{"compound": "a Si dangling bond (backed by two O and one Ge) near the interface of SiO2 on Ge(001)", "system": "1.1 Å into the amorphous SiO2 from interface 2, total charge +1, reaction: Si-H + H in a bond of the channel → bare Si + H2", "method": "HSE06 + transition-state theory with a kT/h prefactor", "remark": "one path at one site in one model; the bonds that change differ from those named; more than one step, with one saddle converged; this method missed its lab check", "log10 of the zero-point-corrected forward rate per second (at 125 °C)": -10.0, "log10 of the zero-point-corrected forward rate per second (at 400 °C)": -0.4, "log10 of the zero-point-corrected reverse rate per second (at 125 °C)": -16.2, "log10 of the zero-point-corrected reverse rate per second (at 400 °C)": -4.1}
{"compound": "beta-Si₃N₄", "space_group": "P6₃/m", "system": "V_Si center, spin magnetic moments of 1 and 0 μB in charge states -3 and -4, respectively", "method": "DFT-HSE06", "remark": "an unsure charge correction; such barriers missed their lab check, and real ones can be far lower", "classical capture barrier from the configuration-coordinate curves (electron capture at charge -3) [eV]": 0.60, "Marcus capture barrier (electron capture at charge -3) [eV]": 0.76, "Marcus capture barrier (hole capture at charge -4) [eV]": 1.94}
{"compound": "amorphous In-Zn oxide (In:Zn = 1:1)", "system": "O atom (bonded to 3 In and 1 Zn; 3.52 Å from the defect) at an O vacancy (charge +2; the missing O was bonded to 4 In; nearest metals In at 2.1 Å, In at 2.3 Å, In at 2.3 Å, In at 2.6 Å and Zn at 3.0 Å)", "method": "LAK on r²SCAN geometries", "remark": "such values missed their lab check; a learned potential made the glass", "quadrupole coupling C_Q of ¹⁷O [MHz]": -2.46}
{"compound": "clean amorphous HfO₂ surface", "system": "reaction Hf(HCOO)2* + HCOOH(g) → Hf(HCOO)3* + H* (on O) at a top Hf atom (originally bonded to 5 O), cell area 1.19 nm²", "method": "r²SCAN+rVV10", "remark": "not checked against measurements; a state may be metastable; one patch of a glass that a learned potential made", "reaction energy of the ligand's uptake [eV]": -0.93}
{"compound": "TiN (100), bare", "system": "reaction butanal → C4H7O* + H* (by C-H scission, with the H going to the surface's N), supercell area of 1.16 nm²", "method": "r²SCAN+rVV10", "length of the new H-N bond in the product [Å]": 1.03}
{"compound": "C₂H₅(ads) → C₂H₄(ads) + H(ads) on Si-terminated RhSi(011) (MnP type, axes b < a < c)", "method": "harmonic transition-state theory on RPBE//rev-vdW-DF2", "log10 of the forward rate constant in s⁻¹ (200 °C)": -2.3, "log10 of the forward rate constant in s⁻¹ (300 °C)": 0.3, "log10 of the forward rate constant in s⁻¹ (400 °C)": 2.1, "log10 of the backward rate constant in s⁻¹ (300 °C, per site at unit coverages)": 5.9}
{"compound": "SiMe3(NMe2) adsorbed on bare Ir(111)", "system": "coverage 0.98 per nm², intact", "method": "rev-vdW-DF2", "remark": "the same calculation in r2SCAN+rVV10 missed its lab check", "adsorption energy (negative if bound) [eV]": -1.13}
{"compound": "N3≡Si• dangling bond near the Si₃N₄/Al₀.₂₅Ga₀.₇₅N polar-face interfaces", "system": "5.1 Å into the amorphous Si3N4 from interface 2, the N face, (000-1), of Al0.25Ga0.75N against Si3N4, total charge 0, reaction: Si• + HF → Si-F + H", "method": "r²SCAN+rVV10", "remark": "one path at one site in one model; not checked against measurements", "energy of the final state relative to the neutral dangling bond alone and HF in the gas [eV]": -0.86, "reaction energy from separated reactants to separated products [eV]": -0.79}
{"compound": "BaPd2P4", "space_group": "I4/mmm", "system": "r2SCAN structure", "method": "r²SCAN + Boltzmann transport with a constant mean free path", "remark": "not checked against measurements", "transverse orbital magnetoresistance Δρ/ρ (averaged over three axes, with field times mean free path at 100 T nm) [%]": 3.1, "transverse orbital magnetoresistance Δρ/ρ (averaged over three axes, with field times mean free path at 1000 T nm) [%]": 88, "longitudinal orbital magnetoresistance Δρ/ρ (averaged over three axes, with field times mean free path at 100 T nm) [%]": 0.93, "longitudinal orbital magnetoresistance Δρ/ρ (averaged over three axes, with field times mean free path at 1000 T nm) [%]": 20}
{"compound": "α-cristobalite SiO2(101) with 4.9 single silanols per nm²", "system": "reaction O-H* + SiH3(NSi2H6) → O-SiH3* + disilazane (first ligand exchange), 1.63 nm² cell", "method": "r²SCAN+rVV10", "length of the new Si-O bond in the product [Å]": 1.63}
{"compound": "amorphous In-Zn mixed oxide with a molar In-to-Zn ratio of 5:1", "system": "O atom (bonded to 4 In; 3.23 Å from the defect) at interstitial H (charge +1; as a hydroxyl; nearest metals In at 2.4 Å, Zn at 2.5 Å, In at 2.6 Å, Zn at 2.9 Å and In at 3.2 Å)", "method": "HSE06 on r²SCAN geometries", "remark": "such values missed their lab check; a learned potential made the glass", "quadrupole coupling C_Q of ¹⁷O [MHz]": 1.35}
{"compound": "amorphous indium gallium zinc oxide with an atomic ratio of In:Ga:Zn = 1:1:4", "system": "Zn atom (neighbours O at 1.97, 1.98 and 2.02 Å; H at 1.63 Å; nearest metal Zn at 2.63 Å; 1.63 Å from the defect) at an O vacancy holding two H (charge 0; as two H on metals; the missing O was bonded to 1 In and 3 Zn; nearest metals Zn at 1.9 Å, Zn at 2.1 Å, Zn at 2.3 Å, In at 2.6 Å and Zn at 3.1 Å)", "method": "LAK on r²SCAN geometries", "remark": "such values missed their lab check; a learned potential made the glass", "quadrupole coupling C_Q of ⁶⁷Zn [MHz]": 20.5, "field-gradient asymmetry η": 0.11}
{"compound": "Si-doped GaN (P63mc, 6.25% of Ga sites substituted, 2.7×10²¹ cm⁻³)", "system": "periodic dopants in the neutral charge state, lattice vectors of the r2SCAN-relaxed undoped host, spin-orbit effects omitted", "method": "DFT-r2SCAN", "remark": "not checked against measurements", "Fermi level above the conduction band edge (undoped host with as many electrons in jellium) [eV]": 1.897}
{"compound": "cadmium selenide CdSe", "space_group": "F4̄3m", "system": "intrinsic-type stacking fault on the (111) plane, image separation of 50 Å", "method": "HSE06 on r²SCAN geometries", "remark": "a shift away from the gap comes only from the repetition", "calculated band gap narrowing [eV]": -0.005, "valence band edge relative to the perfect crystal's [eV]": 0.002, "conduction band edge relative to the perfect crystal's [eV]": 0.008}
{"compound": "ordered Hf₀.₅Zr₀.₅O₂", "space_group": "P1̄", "system": "N_O center, ordered alloy, Wyckoff position 2i with 1 Hf, 2 Zr and 1 O neighbors at an average distance of 2.20 Å", "method": "r²SCAN with HSE06 band edges", "remark": "such peaks were too low in GaN; this method missed its lab check on levels", "emission peak if radiative (electron capture at charge 0) [eV]": 2.16}
{"compound": "bare Cu(111)", "system": "ordered monolayer of the carboxylic acid C7H6O2 (R-COOH → RCOO* + ½ H2, R = phenyl), 5.21 molecules per nm², 2 per cell", "method": "r²SCAN+rVV10 on rev-vdW-DF2 geometries", "remark": "this kind of calculation missed its lab check; such changes were mostly too negative", "change in work function on coating [eV]": -1.76}
{"compound": "CHC adsorbate on Al₃Ta(110), Al-terminated", "method": "optB88-vdW//rev-vdW-DF2", "remark": "the same calculation in rev-vdW-DF2 missed its lab check", "formation energy (against CH4(g) and H2(g)) [eV]": 3.22}
{"compound": "reaction of Ga(C₂H₅)₃ with N₂H₄ to form Ga(NH₂NH)(C₂H₅)₂ and C₂H₆ in the gas phase", "method": "transition-state theory with Eckart tunneling on r²SCAN-D4//ωB97X-D3(BJ)", "remark": "the same calculation in ωB97M-V missed its lab check on rates", "log10 of the rate constant in cm³ molecule⁻¹ s⁻¹ (100 °C, high-pressure limit)": -20.1, "log10 of the rate constant in cm³ molecule⁻¹ s⁻¹ (200 °C, high-pressure limit)": -19.0, "log10 of the rate constant in cm³ molecule⁻¹ s⁻¹ (300 °C, high-pressure limit)": -18.2, "log10 of the rate constant in cm³ molecule⁻¹ s⁻¹ (400 °C, high-pressure limit)": -17.6}
{"compound": "exit-channel complex of the gas-phase InCl₃ + Zn(C₂H₅)₂ → In(C₂H₅)Cl₂ + Zn(C₂H₅)Cl ligand exchange", "system": "singlet spin state", "method": "PW6B95-D3(BJ)//ωB97X-D3(BJ)", "remark": "not checked against measurements", "enthalpy at 298 K relative to the separated reactants [kJ/mol]": -169.9}
{"compound": "beryllium oxide BeO", "space_group": "P6₃mc", "system": "shear displacement of 1/3[1̄21̄0] across the (101̄0) slip plane, 1.51 Å between the planes across the cut, 3% out-of-plane compressive strain, constant-stress enthalpy including the work done against the normal load", "method": "PBEsol on r²SCAN geometries", "remark": "not checked against measurements", "unstable stacking fault energy (also relaxed sideways) [mJ/m²]": 2912}
{"compound": "Ni", "space_group": "Fm3̄m", "system": "substitutional Mo on the Ni site at the 1/2⟨110⟩ edge dislocation, b = 1/2⟨110⟩, line direction ⟨112⟩, slip plane (111), defect spacing of 8.7 Å along the line", "method": "r²SCAN on RPBE geometries", "remark": "this method missed its lab check", "binding energy to the dislocation (positive if they attract) [eV]": 0.40}
{"compound": "O3≡Si• dangling bond near the SiO₂/Si₀.₇₅Ge₀.₂₅(001) interface, with the Si₀.₇₅Ge₀.₂₅ pseudomorphically strained to Si", "system": "3.6 Å into the amorphous SiO2 from interface 2, total charge 0, reaction: Si-Cl + H2O → Si-OH + HCl", "method": "r²SCAN+rVV10", "remark": "one path at one site in one model; the reactants have a lower arrangement; not checked against measurements", "energy of the initial state relative to the neutral passivated site alone and H2O in the gas [eV]": -0.35}
{"compound": "SiCl4 adsorbed on bare Ru(0001)", "system": "coverage 0.99 per nm², reacted: split into SiCl3 (on Ru) and Cl (on Ru), 1 Si-Cl bond opened", "method": "vdW-DF2", "remark": "the same calculation in r2SCAN+rVV10 missed its lab check; other products may be lower", "reactive adsorption energy from the gas (negative if exothermic) [eV]": -2.02}
{"compound": "underdense amorphous InGaZnO₄ of density 5.24 g/cm³", "system": "O atom (bonded to 2 In, 1 Ga and 1 Zn; 3.52 Å from the defect) at interstitial H (charge +1; as a hydroxyl; nearest metals Ga at 2.4 Å, Zn at 2.4 Å, In at 3.1 Å, Ga at 3.3 Å and Ga at 3.3 Å)", "method": "DFT-r2SCAN", "remark": "such values missed their lab check; a learned potential made the glass", "quadrupole coupling C_Q of ¹⁷O [MHz]": 2.78, "field-gradient asymmetry η": 0.52}
{"compound": "an extra Pb atom in porous organosilicate glass (SiCOH) with two methyl groups to three Si", "system": "charge +1, mean over cells", "method": "DFT-r2SCAN", "remark": "the glass is a bond-switching model", "Bader charge of Pb (at the start of migration) [e]": 0.84, "net spin moment (at the start of migration) [μB]": 1, "distance from Pb to its nearest atom (at the start of migration) [Å]": 2.56, "strain energy of the glass (at the start of migration) [eV]": 0.50}
{"compound": "bare Mo(110)", "system": "full inhibitor layer of pyridine (bound by pyridine → C5H4N* + ½ H2), 1.54 nm² cell, 4.6 molecules per nm²", "method": "optB88-vdW//r²SCAN+rVV10", "remark": "r2SCAN+rVV10 missed its lab check on layers' densities and losses", "mean reaction energy per molecule [eV]": -1.75, "reaction energy of putting back the most weakly held molecule [eV]": -1.09}
{"compound": "atomic F on mono-H-terminated Ge(110)", "system": "coverage 0.74 per nm², reacted: HF (with H from the surface, unbound)", "method": "HSE06-D3//r²SCAN+rVV10", "remark": "not checked against measurements; other products may be lower", "reactive adsorption energy from the gas (negative if exothermic) [eV]": -2.99}
{"compound": "gas-phase dissociative electron attachment e⁻ + MgMe(NH2) → MgMe⁻ + NH2", "method": "CCSD(T)//ωB97X-D3(BJ)", "remark": "not checked against measurements", "thermochemical threshold energy at 0 K [eV]": 2.73}
{"compound": "HCl adsorbed on hydroxylated wurtzite ZnO(10-10), with 3.0 terminal OH, 3.0 bridging OH and 3.0 H2O per nm²", "system": "coverage 0.75 per nm², intact", "method": "r²SCAN+rVV10", "remark": "at best metastable, as a reacted form is lower in r2SCAN+rVV10", "shortest hydrogen bond (Cl-H···O, from the adsorbate's H to the acceptor) [Å]": 1.59, "largest change in Cl-H bond length on adsorption [Å]": 0.066}
{"compound": "gas-phase dissociation GeH2Me2 → GeHMe2 + H", "method": "r²SCAN-D4//ωB97X-D3(BJ)", "remark": "not checked against measurements", "bond dissociation energy at 0 K [eV]": 3.49}
{"compound": "the reaction NiCp(NO)(g) + 7/2 SiH2I2(g) → NiSi2(s) + CpH(g) + 3/2 SiI2(g) + 1/2 N2(g) + H2O(g) + 4 HI(g)", "method": "optB88-vdW//rev-vdW-DF2", "remark": "this method missed its lab check, putting depositions too far uphill", "electronic reaction energy [eV]": 1.10, "reaction free energy with each gas at 1 bar (200 °C) [eV]": -1.18, "reaction free energy with each gas at 1 bar (300 °C) [eV]": -1.64, "reaction free energy with each gas at 1 bar (400 °C) [eV]": -2.10}
{"compound": "4H-SiC", "space_group": "P6₃mc", "system": "Zn_Si center, 4H polytype, charge +1, spin 3/2, on the hexagonal site of Si, about C3v symmetry, nucleus: Zn with 4 C at 2.06 to 2.08 Å, part of the defect, 2.06 Å from the atom with the most spin", "method": "DD-PBE0 on HSE06 geometries", "remark": "the isotropic part lacks core polarization", "isotropic ⁶⁷Zn hyperfine coupling a [MHz]": -37.7, "axial ⁶⁷Zn hyperfine coupling b (A∥ = a + 2b) [MHz]": -0.09}